| formula | symmetry | theory | result |
|---|---|---|---|
| BiO(NO3) | Aem2 | DFT-HSE06 | computed band gap 4.30 eV |
| Sr3Al2As4 | Pnnm | DFT-HSE06 | computed band gap 1.30 eV |
| K3LiP2O7 | C222_1 | DFT-r2SCAN | 3p-projected electron count per K site in the occupied bands 6.0; mean energy of the filled potassium 3p states measured from the valence band edge -11.32 eV; 3p-projected electron count per P site in the occupied bands 1.1; mean energy of the filled phosphorus 3p states measured from the valence band edge -4.68 eV; 2p-projected electron count per O site in the occupied bands 5.1; mean energy of the filled oxygen 2p states measured from the valence band edge -2.30 eV |
| V2MnFe | P4/mmm | DFT-r2SCAN | total magnetic moment per atom 0.24 μ_B/atom |
| Tl4ErY3S8 | R-3m | r²SCAN+rVV10 | m_e* 0.93 m0 |
| Rb3NbF8 | P6_3mc | DFT-r2SCAN | average Bader volume per Rb atom 25.0 Å^3; average Bader volume per Nb atom 8.5 Å^3; average Bader volume per F atom 15.4 Å^3 |
| Pr2(C2O4)3·6H2O | P-1 | r²SCAN+rVV10 | elastic stiffness constant C45 -4.2 GPa; elastic stiffness constant C46 -2.5 GPa; elastic stiffness constant C56 3.6 GPa |
| NaCuMgSe2 | P2/c | r²SCAN + spin-orbit coupling | r²SCAN energy gap with spin-orbit interaction 2.44 eV |
| CaPd4CuSn2 | R-3m | DFT-r2SCAN | mean Bader effective charge Q_B of Ca 1.40 e; mean Bader effective charge Q_B of Pd -0.64 e; mean Bader effective charge Q_B of Cu 0.24 e; mean Bader effective charge Q_B of Sn 0.45 e |
| KLiPuBr6 | P-31c | r²SCAN+rVV10 shifted to the HSE06 gap | n_⊥c (λ = 589 nm) 1.97; index of refraction for c-polarized light (589 nm) 1.89 |
| InSe3 | P1 | r²SCAN+rVV10 shifted to the HSE06 gap | refractive index n for 589 nm light polarised at 36° to the c axis 2.86; refractive index at 589 nm nearly normal to the ac plane 3.49; refractive index for 589 nm light polarised at an angle of 32° to the a-axis 3.73 |
| Ba2CuZrTe5 | Cmc2_1 | r²SCAN+rVV10 | worst-axis ρ_0λ 161 ×10⁻¹⁶ Ω m² |